First-principles data

With DFT (r2SCAN), we obtain for Ba15Lu15ScIr4O45 [P1] a density of 8.39 g/cm³, an energy above competing phases of 39 meV/atom and a cohesive energy of 6.32 eV/atom.
Calculations on iridium disulfide [Pnma] with r²SCAN+rVV10 yield a density of 7.81 g/cm³, an energy above competing phases of 188 meV/atom, a cohesive energy of 4.93 eV/atom and a states at Fermi level of 0.57 per eV per atom. In experiments on IrS2 (orthorhombic, Pnma), the density is 8.43 g/cm³.
With DFT (r2SCAN), we obtain for LaPd4Te2 [P42/mnm] a density of 9.59 g/cm³, an energy above competing phases of -22 meV/atom, a cohesive energy of 4.36 eV/atom and a states at Fermi level of 0.55 per eV per atom.
With DFT (r2SCAN), we obtain for Ti3C2Sb [P-3m1] a density of 5.96 g/cm³, an energy above competing phases of 23 meV/atom, a cohesive energy of 6.13 eV/atom and a states at Fermi level of 0.65 per eV per atom.
Calculations on SrPt3O6 [Immm] with DFT (r2SCAN) yield a density of 10.83 g/cm³, an energy above competing phases of 140 meV/atom and a cohesive energy of 4.65 eV/atom.
With r²SCAN+rVV10, we obtain for Ba₃SiO [C2/c] a density of 4.17 g/cm³, an energy above competing phases of 160 meV/atom and a cohesive energy of 4.16 eV/atom.
With r²SCANh, we obtain for Ti₈SnSi₁₅O₄₈ [P1] a density of 3.32 g/cm³ and an energy above competing phases of 49 meV/atom.
Calculations on Ca₅Mg₄V₆O₂₄ [I4₁22] with r²SCAN+U+rVV10 yield a density of 3.47 g/cm³ and an energy above competing phases of -36 meV/atom.
Calculations on YPt [P63/mmc] with DFT (r2SCAN) yield a density of 10.04 g/cm³, an energy above competing phases of 57 meV/atom, a cohesive energy of 6.19 eV/atom and a states at Fermi level of 0.41 per eV per atom.
With DFT (r2SCAN), we obtain for inverse spinel magnesium ferrite [Imma] a density of 4.58 g/cm³, an energy above competing phases of -21 meV/atom and a cohesive energy of 5.27 eV/atom. Measurements on MgFe2O4 (Fd-3m) find a density of 4.506 g/cm³.
Calculations on CaMgSnS₄ [P4₁22] with r²SCAN+rVV10 yield a density of 3.18 g/cm³, an energy above competing phases of 73 meV/atom and a cohesive energy of 4.16 eV/atom.
With r²SCAN+rVV10, we obtain for Ti₄ON [I4₁md] a density of 5.04 g/cm³, an energy above competing phases of 23 meV/atom, a cohesive energy of 6.30 eV/atom and a states at Fermi level of 0.44 per eV per atom.
Calculations on Ba₃ScRuAsO₄ [P4/nmm] with DFT (PBEsol) yield a density of 6.31 g/cm³, an energy above competing phases of -21 meV/atom and a states at Fermi level of 0.10 per eV per atom.
With DFT (r2SCAN), we obtain for Y₃O₂ [Immm] a density of 5.63 g/cm³, an energy above competing phases of 186 meV/atom, a cohesive energy of 6.00 eV/atom and a states at Fermi level of 0.55 per eV per atom.
With DFT (r2SCAN), we obtain for Zr₃CTe [Cmcm] a density of 7.28 g/cm³, an energy above competing phases of -20 meV/atom, a cohesive energy of 6.29 eV/atom and a states at Fermi level of 0.29 per eV per atom.
With r²SCAN+rVV10, we obtain for CuCdBeAlTe₄ [I4̄] a density of 5.47 g/cm³, an energy above competing phases of 11 meV/atom and a cohesive energy of 3.32 eV/atom.